Formula & Symmetry & Method & Result \\
\hline
Cu$_{3}$PdY$_{3}$ & Imm2, No. 44 & r2SCAN & absorption of a small sphere in water (400 to 700 nm) 26 μm²/μm³; absorption of a small sphere in water (700 to 1350 nm) 4.4 μm²/μm³ \\
Ga$_{2}$Zn$_{4}$Y & Cmmm, No. 65 & r2SCAN & width of hyperbolic range 0.00 eV; mean interband ε2 from 800 to 2500 nm 32 \\
SnCs$_{3}$PS$_{7}$ & P$\bar{1}$, No. 2 & r2SCAN+rVV10 & hole mass (at 6° from [01−1]) 3.9 m_e; hole mass (at 15° from [111]) 15 m_e; hole mass (at 12° from the normal to the bc plane) 36 m_e \\
V$_{2}$Mn$_{2}$MgO$_{8}$ & Amm2, No. 38 & r2SCAN+U & energy above hull 67 meV/atom; density 3.74 g/cm³ \\
rhabdophane-type lanthanum phosphate & - & r2SCAN & bulk over shear modulus 2.12; longitudinal sound speed 6.33 km/s; transverse sound speed 3.40 km/s; mean sound speed 3.80 km/s; Debye temperature 446 K; minimum lattice thermal conductivity 1.1 W/(m K) \\
AlY$_{2}$Se & Cmcm, No. 63 & r2SCAN & elastic constant (C11) 109 GPa; elastic constant (C12) 37.3 GPa; elastic constant (C13) 63.2 GPa; elastic constant (C22) 183 GPa; elastic constant (C23) 26.9 GPa; elastic constant (C33) 119 GPa \\
AgCu$_{3}$ & P$\bar{1}$, No. 2 & r2SCAN & states at the Fermi level per eV per atom of its element (Cu 3d) 0.092; states at the Fermi level per eV per atom of its element (Ag 4d) 0.050 \\
Sr3Au2Ge2 & C2/m & r2SCAN & absorption of a small sphere in water (400 to 700 nm) 19 μm²/μm³; absorption of a small sphere in water (700 to 1350 nm) 9.5 μm²/μm³ \\
Li$_{6}$BrCl$_{5}$ & C2/m, No. 12 & r2SCAN+SOC & valence spin splitting 0.00 meV; valence spin splitting coefficient α 0.00 eV Å; conduction spin splitting 0.00 meV; conduction spin splitting coefficient α 0.00 eV Å \\
Cu$_{4}$PdSr$_{2}$Sb$_{3}$ & P$\bar{4}$m2, No. 115 & r2SCAN & mean Bader basin volume (Sr) 18.8 Å³; mean Bader basin volume (Pd) 22.1 Å³; mean Bader basin volume (Cu) 16.1 Å³; mean Bader basin volume (Sb) 28.7 Å³ \\
Ag2IrF7 & C2/c & r2SCAN & formation energy -1.45 eV per atom \\
LaKP$_{2}$Se$_{6}$ & P2$_{1}$/c, No. 14 & r2SCAN+rVV10 & electron density of states mass 3.4 m_e; effective density of conduction states at 300 K 1.6e+20 per cm³; distance to the next conduction band 0.00 eV; hole mass 2.6 m_e; hole density of states mass 3.1 m_e; effective density of valence states at 300 K 1.3e+20 per cm³ \\
Pt$_{2}$Mg$_{5}$ & Ibam, No. 72 & r2SCAN & shear modulus 29.0 GPa; Young's modulus 77.7 GPa; Poisson ratio 0.34; density 6.69 g/cm³; hydrostatic bulk modulus 80.4 GPa; universal anisotropy index 0.63 \\
copper germanide & Imm2, No. 44 & r2SCAN & resistivity times mean free path along worst axis 10.2 ×10⁻¹⁶ Ω m² \\
ZnCuLa$_{2}$O$_{6}$ & R$\bar{3}$, No. 148 & r2SCAN & magnetic moment 0.10 μB per atom \\
GaK$_{2}$I$_{5}$ & I4mm, No. 107 & HSE06 & calculated least direct gap 2.31 eV; calculated band gap with spin-orbit coupling 1.93 eV; calculated least direct gap with spin-orbit coupling 2.03 eV \\